Simulation summary

At the TASK level, V_O–H complex near the a-HfO2/a-In2O3 interface (at a depth of 5.4 Å in amorphous HfO2 from interface 1) (remark: one site in one model; shallow levels aren't counted; the passivant doesn't stay bonded at the defect; includes a wider rearrangement of the stack) shows a thermodynamically stable charge state for all Fermi levels in the gap of amorphous In2O3 of 3 e.